When a single Sb adatom at a close-packed step of fcc Co(100) is calculated with RPBE, the closest Co contact distance at the base of the step is 2.65 Å, the Bader atomic charge at the step foot is -0.04 e and the Hirshfeld spin moment, absolute value, at the step's foot is 0.07 μ_B.